Calculated properties

According to HSE, the (110) surface of Al2PSb (I-42d) (4.1 Å film) has a calculated lowest direct bandgap of 2.570 eV. At the MACE-MPA-0 (machine-learned potential) level, Zn2MgO3 (Cc, monoclinic) shows an enthalpy of formation of -1.97 eV/atom.